Task: estimate the hybrid DFT (HSE06) result for a magnesium substitutional on silicon paired with a hydrogen interstitial defect in quartz (SiO2) (P3221, No. 154) (charge 0, spin 1/2, about C1 symmetry, nucleus: O with 1 Si at 1.62 Å and 1 Mg at 1.87 Å, 2.61 Å from the atom with the most spin).
Answer: ¹⁷O A-tensor eigenvalue of smallest magnitude 33.3 MHz, intermediate-magnitude principal value of the ¹⁷O hyperfine tensor 34.4 MHz, ¹⁷O principal hyperfine coupling constant (largest in magnitude) -185 MHz and A_iso^core(¹⁷O) 61.1 MHz